Simulation summary

Formula, Space group, Functional, Result
Li₈Fe₄O₁₁, #1, r2SCAN+U+rVV10, frequency of the lowest-lying optical mode 121 cm^-1
SrV₄O₁₀, #2, r2SCAN+U, frequency of the lowest-lying optical mode 76 cm^-1
YInSe3, R3m, r2SCAN+rVV10, frequency of the lowest-lying optical mode 30 cm^-1; maximum phonon frequency ω_max at Γ (with NAC) 266 cm^-1
CuV₂O₆, #2, r2SCAN meta-GGA, frequency of the lowest-lying optical mode 104 cm^-1